DFT results

A surface Zn atom (bonded to 4 O; 2.6 Å below the adsorbate-free surface's top heavy atom) beside intact adsorbed ZnCl2 on a-InGaZnO₄ with OH coverage of 6.9 nm⁻² (surface concentration Γ = 0.86 nm⁻²) was studied in PBEsol ΔSCF on r²SCAN+rVV10 geometries (remark: its lab check passed, but had no case like this; one small patch, and a learned potential made the glass; the surface is metastable, as it has a lower form; a bond of the surface opens), where its core-level Zn 2p3/2 binding-energy shift (relative to the substrate's own line) equals 0.06 eV.
Within DD-RSH-CAM, Cu on Si's site in α-quartz SiO2 (P3221) (remark: less sure for a partly filled d or f shell; the carriers may be the host's own; a charge may not be stable; the host's gap may be too wide; this method missed its lab check) is found to have a transition level above valence band (+1/0) of 3.42 eV and a transition level below conduction band (+1/0) of 7.50 eV.
atomic I adsorbed on Mo/N-terminated β-Mo2N(001) was studied in r²SCAN+rVV10//rev-vdW-DF2 (remark: the same calculation in rev-vdW-DF2 missed its lab check), where its adsorption energy (negative if bound) equals -3.97 eV and its formation energy (against HI(g) and H2(g)) equals -2.88 eV.
P randomly substituted for Si in orthorhombic titanium disilicide (#70) (defect-to-lattice-site ratio 6.2:100, corresponding to 9% of the silicon positions) was studied in r²SCAN on PBEsol geometries, where its density of states at the Fermi level equals 0.28 states/(eV atom).